According to PBE+U, MnV2O6 [C2/c] has a magnetic moment of 0.6 μB per atom.